DFT results

r²SCAN gives vacancy-assisted osmium migration in Al3Ni2 in P-3m1 (occupying the Ni lattice site, associated with a missing Ni atom) a Bader charge on Os in the most stable configuration of -4.71 e, a magnetic moment of Os in the lowest-energy state of 0 Bohr magnetons, a ΔV_rel (ground state) of 5.7 Å^3, a shortest Os-Al distance in the lowest-energy state of 2.44 Å and a shortest Os-Ni distance in the lowest-energy state of 2.77 Å.
r²SCAN gives vacancy-assisted osmium migration in ZrN in Fm-3m (occupying the N lattice site, associated with a missing N atom) a Bader charge on Os in the most stable configuration of -2.13 e, a magnetic moment of Os in the lowest-energy state of 0 Bohr magnetons, a ΔV_rel (ground state) of 18.1 Å^3 and a shortest Os-Zr distance in the lowest-energy state of 2.44 Å.
r²SCAN predicts that aluminum-site osmium (OsAl) in Al3Ti in I4/mmm (most favorable crystallographically distinct site) has a Bader charge on Os of -3.84 e, a local magnetic moment on Os of 0 Bohr magnetons, a relaxation volume of -2.6 Å^3, a minimum Os-Al distance of 2.69 Å and a minimum Os-Ti distance of 2.78 Å.
r²SCAN predicts that carbon-site osmium (OsC) in TiC in Fm-3m has a Bader charge on Os of -0.78 e, a local magnetic moment on Os of 0 Bohr magnetons, a relaxation volume of 16.7 Å^3, a minimum Os-Ti distance of 2.23 Å and a minimum Os-C distance of 2.29 Å.